Calculated properties

[r2SCAN+D3(BJ)-ATM] Cl₃CsIn [#148]: average high-frequency dielectric constant = 3.637, direction-averaged n(0) = 1.907